Computed values

formula; space group; case; lab value; theory; remark; result
HoIn3; Pm-3m; -; -; SevenNet-0 (machine-learned potential); -; energy of formation -0.41 eV/atom
monoclinic KAg₃ClF₅; Pm; -; -; PET-MAD-S 1.6 (machine-learned potential); -; highest zone-centre vibration of the computed cell 437.6 cm⁻¹
monoclinic CoAu₅In₂; Pm; -; -; HISS; -; "density of states within about 0.4 eV of the Fermi level 0.237 states/eV per atom; spin polarisation near the Fermi level -0.19 %; largest spin moment on one atom 1.977 μB"
Zr₂NbSe₆; -; iodine substitutional on selenium (I_Se) (next to 1 Nb and 2 Zr) in a sheet, on 1 of 18 sublattice sites; -; DFT (r2SCAN); -; "height between the outermost atoms 3.613 Å; mean distance from the doped site to its 3 nearest neighbours 3.004 Å"
AgGaO2; Pna21; (100) surface, 13.6 Å film; -; DFT-PBEsol; -; electron affinity 5.50 eV
(010)-oriented orthorhombic WAs₂ surface; Cmc2₁; 11.7 Å thick; -; DFT-PBEsol; -; work function 4.85 eV
vacancy-ordered double perovskite Cs2HfBr6; Fm-3m; -; a = 10.91 Å (K2PtCl6 type); hybrid DFT (HSE06); -; "lattice constant a 11.14 Å; density 4.436 g/cm³; mean distance to the nearest neighbour 2.912 Å; shortest distance between two atoms 2.617 Å"
Sr4SbBr5; C2/m; (010) surface, 9.2 Å film; -; optB88-vdW; -; ionization energy 4.04 eV
chalcopyrite CuGaS₂; -; antimony substitutional on sulfur (Sb_S), on 1 of 16 sublattice sites; -; DFT (r2SCAN); -; substitution energy 2.41 eV
(100)-oriented high-temperature BaGeO₃ surface; -; 4.6 Å thick; -; DFT (r2SCAN); -; surface energy 0.59 J/m2
tetragonal Ba₂Mg₄InGa₃; P4̄m2; lithium substitutional on magnesium (Li_Mg) (site 2 of 3), on 1 of 16 sublattice sites; -; DFT-PBEsol; -; density of states within about 0.4 eV of the Fermi level 0.664 states/eV per atom
CaZn4Al2; I4/mmm; (101) surface, 4.1 Å film; -; hybrid DFT (HSE06); -; work function 4.43 eV
La4YIn5; P4/mmm; (110) surface, 8.1 Å film; -; DFT (r2SCAN); -; "mean distance to the nearest neighbour 3.347 Å; shortest distance between two atoms 3.186 Å"
Cs2AsP2; C2/m; -; -; vdW-DF3-opt1; -; mean electron mass 0.54 m_e
rhombohedral SnSb₂Te₄; R3̄m; niobium substitutional on tin (Nb_Sn), on 1 of 4 sublattice sites; -; hybrid DFT (HSE06); -; "theoretical widest gap near the Fermi level 0.385 eV; theoretical gap between filled and empty levels 0.385 eV; net spin moment of the cell 3 μB; largest spin moment on one atom 2.163 μB"
tetragonal BaMg₂AgGa; I4mm; -; -; MACE-MPA-0 (machine-learned potential); -; "shear modulus (Hill average) 17.38 GPa; Young's modulus (Hill average) 44.51 GPa; elastic constant C11 52.08 GPa; elastic constant C12 19.90 GPa; elastic constant C13 28.04 GPa; elastic constant C33 48.18 GPa"
rhombohedral PbSnSe₂; R3m; -; -; rVV10; doubtful; hole mass (harmonic mean over directions) 0.297 m_e
RhCoAl2; Fm-3m; -; -; DFT-PBEsol; -; "density of states within about 0.2 eV of the Fermi level 0.392 states/eV per atom; mean Fermi velocity 3.798 10⁵ m/s; shear modulus (Hill average) 100.8 GPa; Young's modulus (Hill average) 259.1 GPa; elastic constant C11 296.2 GPa; elastic constant C12 153.7 GPa"
Zn2Al2InMnS8; C2/m; -; -; DFT (r2SCAN); -; energy of formation -1.02 eV/atom
TaWMo2Se8; Cm; -; -; r²SCAN+D3(BJ); -; "lattice constant a 26.46 Å; lattice constant b 3.341 Å; lattice constant c 5.793 Å"
tetragonal MgLaPd₂Ga; I4̄m2; -; -; DFT (r2SCAN); -; density of states within about 0.4 eV of the Fermi level 0.557 states/eV per atom
tetragonal NiCuSn₄; P4/mmm; cadmium substitutional on tin (Cd_Sn), on 1 of 16 sublattice sites; -; DFT-PBEsol; -; substitution energy -0.11 eV
La3Ni2Ge2; Immm; (100) surface, 6.4 Å film; -; DFT-PBEsol; -; density of states within about 0.2 eV of the Fermi level 0.926 states/eV per atom
Fe6AlGaB; P-6; -; -; MS-B86bl; doubtful: it includes the strain energy of another functional's geometry; energy of mixing from Fe6Al2B and Fe6Ga2B in the P-62m structure 0.979 meV/atom
Sc2MnTiO6; R3; -; -; DFT (r2SCAN); -; "lattice constant a 5.250 Å; lattice constant c 14.12 Å"
Mo₂SeTe₃; -; neutral molybdenum on the selenium site (Mo_Se) in a sheet, 36-atom simulation cell; -; DFT (LDA); -; density of states within about 0.4 eV of the Fermi level 0.369 states/eV per atom
YAgS2; P3m1; -; -; hybrid DFT (HSE06); -; theoretical band gap 3.19 eV
tetragonal Ba₂CdH₆; I4/mmm; indium substitutional on cadmium (In_Cd), on 1 of 5 sublattice sites; -; DFT-PBEsol; -; substitution energy 0.95 eV
triclinic WTiMo₂Te₈; P1; neutral titanium on the molybdenum site (Ti_Mo) (site 1 of 2), 24-atom simulation cell; -; r²SCAN+rVV10; -; "mean outward shift of the defect site's first shell of neighbours 0.010 Å; largest shift of a host atom 0.116 Å"
Sc5SnBi4; I4/m; -; -; r²SCAN+D3(BJ)+SOC; -; theoretical band gap 0.00 eV
(112̄0)-oriented trigonal Ga₃AlPSb₃ surface; P3m1; 8.4 Å thick; -; HISS+SOC; -; theoretical smallest direct gap 1.851 eV
tetragonal Nb₈N; P4₂/mnm; titanium substitutional on niobium (Ti_Nb) (14-fold site), on 1 of 32 sublattice sites; -; r²SCAN+SOC; -; density of states within about 0.4 eV of the Fermi level 0.900 states/eV per atom